Calculations on B1 Hf5 N4 [I4/m] with r2SCAN+rVV10 yield an adhesion energy per unit area on MgO(001) at the r²SCAN+rVV10 level of 0.67 J/m2, a specific interfacial energy σ with the (001) face of MgO calculated using r2SCAN+rVV10 of 2.61 J/m2 and a r2SCAN+rVV10 wetting ratio with MgO(001) of 0.17.
Calculations on Cr1 Ni8 [I4/mmm] with r2SCAN+rVV10 yield an adhesion energy per unit area on MgO(001) at the r²SCAN+rVV10 level of 1.17 J/m2, a specific interfacial energy σ with the (001) face of MgO calculated using r2SCAN+rVV10 of 3.02 J/m2 and a r2SCAN+rVV10 wetting ratio with MgO(001) of 0.20.
Calculations on Y2FeCo2 [Immm] with r2SCAN+rVV10 yield an adhesion energy per unit area on MgO(001) at the r²SCAN+rVV10 level of 0.58 J/m2, a specific interfacial energy σ with the (001) face of MgO calculated using r2SCAN+rVV10 of 2.10 J/m2 and a r2SCAN+rVV10 wetting ratio with MgO(001) of 0.21.
With r2SCAN+rVV10, we obtain for Ni2 Pd1 Si1 [Cmcm] an adhesion energy per unit area on MgO(001) at the r²SCAN+rVV10 level of 1.16 J/m2, a specific interfacial energy σ with the (001) face of MgO calculated using r2SCAN+rVV10 of 2.30 J/m2 and a r2SCAN+rVV10 wetting ratio with MgO(001) of 0.27.
Calculations on C2 Cr1 Sc1 [P6_3/mmc] with r2SCAN+rVV10 yield an adhesion energy per unit area on MgO(001) at the r²SCAN+rVV10 level of 0.90 J/m2 and a r2SCAN+rVV10 wetting ratio with MgO(001) of 0.18.
Calculations on Ge1 Sc5 Te4 [I4/m] with r2SCAN+rVV10 yield an adhesion energy per unit area on MgO(001) at the r²SCAN+rVV10 level of 0.53 J/m2, a specific interfacial energy σ with the (001) face of MgO calculated using r2SCAN+rVV10 of 1.33 J/m2 and a r2SCAN+rVV10 wetting ratio with MgO(001) of 0.45.
Calculations on Co2Sn3S3 [R-3] (partner: MgO(001)) with r2SCAN+rVV10 yield an adhesion energy per unit area on MgO(001) at the r²SCAN+rVV10 level of 0.25 J/m2, a r2SCAN+rVV10 wetting ratio with MgO(001) of 0.10 and a specific interfacial energy σ with the (001) face of MgO calculated using r2SCAN+rVV10 of 2.24 J/m2.
With r2SCAN+rVV10, we obtain for Al2BiSb [I-42d] an adhesion energy per unit area on MgO(001) at the r²SCAN+rVV10 level of 0.26 J/m2, a specific interfacial energy σ with the (001) face of MgO calculated using r2SCAN+rVV10 of 1.67 J/m2 and a r2SCAN+rVV10 wetting ratio with MgO(001) of 0.20.